Simulation summary

Mo2CdC (space group R3m), on the lattice of Mo2GaC / GAM / computed Eg 0.00 eV
Hf4Ni3Zn (space group P4/mmm) / PBEsol / computed Eg 0.00 eV
Cd8GaSi (space group P1) / PBEsol / computed Eg 0.00 eV
Ti2SnSiO8 (space group Imm2) / PBEsol / computed Eg 1.61 eV